{"formula": "zinc-blende GaP", "sg": "F-43m", "case": "interstitial Al", "xc": "DD-RSH-CAM", "remark": "a lower state may be missing; a further charge may be stable; this method missed its lab check", "highest stable charge state [e]": 3, "lower limit of the stable charge states [e]": -1}